First-principles data

We ran r²SCAN on Th4Si3As (Pm-3m) and found that its total magnetic moment per atom is 0.0 Bohr magnetons per atom.